| Compound | Case | Functional | Remark | Molecular adsorption energy, E(surface + molecule) − E(surface) − E(molecule) [eV] |
|---|---|---|---|---|
| bare (110) face of tungsten | tetrakis(dimethylamido)hafnium adsorbed on a full inhibitor layer of (tert-butyl)(dimethylamino)dimethylsilane (bound by SiMe2(tBu)(NMe2) → SiC8H20N* + ½ H2; 2.0 per nm²), less one molecule per cell,, 1.48 nm² cell | optB88-vdW//r2SCAN+rVV10 | not checked against measurements | -0.98 |
| amorphous SiO2 with 4.1 OH per nm² | tris(tert-butoxy)(hydroxy)silane adsorbed on a full inhibitor layer of (dimethylamino)trimethylsilane (bound by SiMe3(NMe2) + H* → SiC3H9* + C2H7N; 2.8 per nm²), 1.45 nm² cell | r2SCAN+rVV10 | not checked against measurements; one patch of a glass that a learned potential made; the slab has a lower form | -0.74 |
| TiN(100) (clean surface) | MoCl5 adsorbed on a full inhibitor layer of phenol (bound by phenol → C6H5O* + ½ H2; 5.6 per nm²), less one molecule per cell,, 1.78 nm² cell | optB88-vdW//r2SCAN+rVV10 | not checked against measurements; its electronic state is in doubt; the adsorbed precursor has a lower state, perhaps behind a barrier; the adsorbed precursor is ionized, so this holds only at about one per cell | -1.90 |
| amorphous Si3N4 with surface densities of 4.3 NH2 and 4.3 NH per nm² | tris(acetylacetonato)iridium adsorbed, 2.33 nm² cell | r2SCAN+rVV10 | not checked against measurements; one patch of a glass that a learned potential made; the slab has a lower form | -1.07 |
| amorphous HfO2 surface bearing 6.7 OH groups per nm² | tetrakis(dimethylamido)hafnium adsorbed on a full inhibitor layer of dichlorodimethylsilane (bound by SiMe2Cl2 + H* → SiC2H6Cl* + HCl; 3.3 per nm²), 1.19 nm² cell | ωB97M-V//r2SCAN+rVV10 | not checked against measurements; one patch of a glass that a learned potential made | -0.93 |
| bare (0001) face of ruthenium | (tert-butylimido)tris(dimethylamido)tantalum adsorbed on a full inhibitor layer of butanethiol (bound by BuSH → C4H9S* + ½ H2; 5.7 per nm²), less one molecule per cell,, 1.57 nm² cell | optB88-vdW//r2SCAN+rVV10 | not checked against measurements | -1.03 |
| bare Mo(110) | MoCl5 adsorbed on a full inhibitor layer of (dimethylamino)dimethyl(3,3,3-trifluoropropyl)silane (bound by SiMe2(C2H4CF3)(NMe2) → SiC7H15NF3* + ½ H2; 2.0 per nm²), 1.54 nm² cell | r2SCAN+rVV10 | not checked against measurements; the adsorbed precursor is ionized, so this holds only at about one per cell | -2.24 |
| clean c-TaN(100), distorted | MoO2Br2 adsorbed, 1.54 nm² cell | optB88-vdW//r2SCAN+rVV10 | not checked against measurements; its electronic state is in doubt; the ideal slab's distortion is peculiar to this cell | -5.97 |
| amorphous Ta2O5 surface bearing 4.7 OH groups per nm² | MoO2Cl2 adsorbed on a full inhibitor layer of acetylacetone (enol) (bound by Hacac + OH* → C5H7O2* + H2O; 3.1 per nm²), less one molecule per cell,, 1.27 nm² cell | ωB97M-V//r2SCAN+rVV10 | not checked against measurements; one patch of a glass that a learned potential made; the slab has a lower form | -1.57 |
| bare (0001) face of cobalt | tricarbonyl(trimethylenemethane)ruthenium adsorbed on a full inhibitor layer of butylphosphonic acid (bound by BuPO3H2 → PC4H10O3* + ½ H2; 5.4 per nm²), 1.47 nm² cell | optB88-vdW//r2SCAN+rVV10 | not checked against measurements | -0.45 |
| amorphous MoO3 with 4.1 OH/nm² (model of the native oxide on Mo) | H2O adsorbed on a full inhibitor layer of butylphosphonic acid (bound by BuPO3H2 + OH* → PC4H10O3* + H2O; 3.4 per nm²), 1.46 nm² cell | r2SCAN+rVV10 | this method missed its lab check on layers' densities and losses; one patch of a glass that a learned potential made | -0.46 |
| Si0.5Ge0.5(100) with OH on each dimer's Si and H on its Ge, on alternate sides of the row | bis(ethylcyclopentadienyl)ruthenium adsorbed on a full inhibitor layer of (dimethylamino)trimethylsilane (bound by SiMe3(NMe2) + H* → SiC3H9* + C2H7N; 3.3 per nm²), 1.22 nm² cell | r2SCAN+rVV10 | not checked against measurements; one random arrangement of the alloy | -0.57 |
| bare (100) face of copper | tetrakis(dimethylamido)hafnium adsorbed on a full inhibitor layer of aniline (bound by aniline → C6H6N* + ½ H2; 3.9 per nm²), less one molecule per cell,, 1.01 nm² cell | rev-vdW-DF2//r2SCAN+rVV10 | not checked against measurements | -0.93 |
| Si(100)-(2×1), with one Cl on each dimer atom | bis(ethylbenzene)molybdenum adsorbed, 1.18 nm² cell | rev-vdW-DF2//r2SCAN+rVV10 | not checked against measurements; a structure isn't fully relaxed; an electron probably moves on adsorption | -1.07 |
| disordered RuO2 layer on Ru(0001), with 3.8 OH per nm² (a model of ruthenium's native oxide) | tetrakis(dimethylamido)titanium adsorbed, 1.57 nm² cell | RPBE//r2SCAN+rVV10 | not checked against measurements; includes a change of the surface's moments; includes a rearrangement of the surface; its electronic state is in doubt; one patch of a glass that a learned potential made | 0.04 |
| amorphous Al2O3 bearing 7.2 fluorine atoms per square nanometer | (1-ethyl-1,4-cyclohexadiene)(ethylbenzene)ruthenium adsorbed, 1.11 nm² cell | HSE06-D3(BJ)//r2SCAN+rVV10 | not checked against measurements; one patch of a glass that a learned potential made; the slab has a lower form | -1.57 |
| hydroxylated rutile-type SnO2(110) with 4.7 μ1-OH and 4.7 μ2-OH per nm² | HfCl4 adsorbed on a full inhibitor layer of (dimethylamino)trimethylsilane (bound by SiMe3(NMe2) + H* → SiC3H9* + C2H7N; 2.3 per nm²), less one molecule per cell,, 1.29 nm² cell | optB88-vdW//r2SCAN+rVV10 | not checked against measurements; sensitive to the slab's thickness | -1.69 |
| OH-terminated hexagonal La2O3(0001) at a coverage of 10.0 OH nm⁻² | MoCl5 adsorbed, 1.20 nm² cell | optB88-vdW//r2SCAN+rVV10 | not checked against measurements; includes a rearrangement of the surface; the slab has a lower form; the surface has many forms, and lower ones may exist | -4.21 |
| bare Ta(110) | MoF6 adsorbed, 1.23 nm² cell | rev-vdW-DF2//r2SCAN+rVV10 | this method missed its lab check on desorption; the adsorbed molecule has a nearly broken bond | -3.14 |